Calculated properties

Task: estimate the r²SCAN+rVV10 result for a MnPt(101) [P4/mmm]/Zn$_2$PN$_3$(100) [Cmc2$_1$] stack.
Answer: shortest nearest-neighbor distance across the interface 2.07 Å and interfacial dipole energy 0.936 eV

Q: What does r²SCAN+rVV10 give for a CdSe(11$\bar{2}$0) [P6$_3$mc]/TlAlF$_4$(001) [P4/mmm] stack?
A: The work of separation (WoS) is 0.279 J/m^2, the shortest nearest-neighbor distance across the interface is 3.24 Å and the interfacial dipole energy is 0.756 eV.